First-principles data

Calculations on O on Sb's site at the Al core of the 30° Shockley partial in AlSb (F-43m) (Burgers vector 1/6⟨112⟩, line along ⟨110⟩, glide plane (111), core structure: glide set, with its core atoms paired along the line, one defect per 17.5 Å of line) with DFT-r2SCAN yield a nearest-neighbor distance of O at the dislocation core, charge state +1 of 1.86 Å, a Löwdin Q(O), core site, charge state +1 of -0.81 e, a separation between the most favourable binding site and the centre of the dislocation core in charge state +1 of 3.0 Å and a percentage excess in Voronoi volume, in the pristine core, at its preferred site in charge state +1 of 0.3 %. With DD-r²SCAN, we obtain for a vacancy of Ge in α-quartz GeO2 (P3121) (net spin 0 μB at charge 0 and 1 μB at charge -1, in a metastable form at charge -1) (remark: one charge is never the lowest (negative U); from an extrapolated curve; such values missed their lab check) an E_rel (q = -1, from the q = 0 geometry) of 1.92 eV and a Huang–Rhys factor in charge state -1, starting from the geometry of charge state 0 of 93.